Calculated properties

- H interstitial near the nitrided SiO2/4H-SiC interface on the polar faces, 1.2 Å into the amorphous SiO2 from interface 2, the C face, (000-1), of 4H-SiC against nitrided SiO2, bonded to 1 N at charge +1, bonded to 1 O at charge -1: DFT-r2SCAN (remark: one site in one model; shallow levels aren't counted; the H stays a proton, with its electrons on the stack's own atoms; its depth differs with its charge) q(EF = E_VBM), 4H-SiC 1 e, equilibrium charge state at EF = EC in 4H-SiC -1 e